First-principles data

formula, symmetry, case, functional, remark, result, experiment
MnCo5Ni4, Pmmm, -, DFT-PBEsol, doubtful, isotropic aggregate VP 6.585 km s⁻¹; vt (polycrystal) 3.738 km s⁻¹; Debye temperature ΘD from the average sound velocity 567.8 K, -
triclinic Sn12Sr3P2Se13, P1, distant pair, DFT-HSE06, doubtful: it includes the strain energy of another functional's geometry, pair interaction energy (negative = attractive) -0.226 eV, -
trigonal TaTl2Cl6, P-3m1, -, DFT (LDA), -, electronic DOS in a window of about ±0.4 eV centered on the Fermi energy 0.635 states/eV per atom, -
Mg7CdGe4O16, P2/m, far pair, OFR2, doubtful: it includes the strain energy of another functional's geometry, pair interaction energy (negative = attractive) 0.065 eV, -
SnSi3CGe3, Amm2, "(010) surface, 8.2 Å film", DFT-PBEsol, -, avg. NN distance rNN 2.216 Å; vertical distance between the film's topmost and bottommost nuclei 8.527 Å; smallest interatomic separation 1.891 Å, -
In2Ga2Al2P3N3, Pmm2, -, DFT-PBEsol, -, calculated energy gap 0.0 eV, -
Zr3Sn, Cmcm, "(001) surface, 5.1 Å film", r2SCAN+SOC, -, calculated energy gap 0.0 eV, "bulk Zr3Sn (A15, Pm-3n): band gap = 0 eV (a metal, no gap)"
monoclinic Sn4PbMgSe6, P2/m, "neutral vacancy on the Se sublattice (site 2 of 4), 24-site supercell, all Δμ = 0 relative to the elemental phases", WC, doubtful: it includes the strain energy of another functional's geometry, defect formation enthalpy ΔHf 2.5 eV, -
BaRhBiO6, P312, "neutral Bi interstitial, 27-atom cell", DFT-r2SCAN, -, total magnetization of the cell 1 μ_B; largest local magnetic moment (spin contribution) 0.203 μ_B, -
monoclinic Sb6SSe3Te5, Cm, -, OFR2, doubtful: the gap is so narrow that the bands may be inverted, CBM effective mass 0.18 m₀, -
tetragonal AlPtO4, I41md, -, DFT-r2SCAN, -, a 6.282 Å; cell parameter along the c axis 5.983 Å, -
cubic SrBaSi, F-43m, -, MACE-MPA-0+D3(BJ) (machine-learned potential), -, wavenumber of the lowest-lying optical phonon at the Brillouin zone centre (negative if imaginary) 91.94 cm⁻¹, -